formula	symmetry	system	functional	remark	formation energy [eV]
InGa5Sb6	P3m1	neutral Ga vacancy defect (VGa) (site 5 of 5), 36-site supercell, all Δμ = 0 relative to the elemental phases	BLYP	doubtful: it includes the strain energy of another functional's geometry	1.25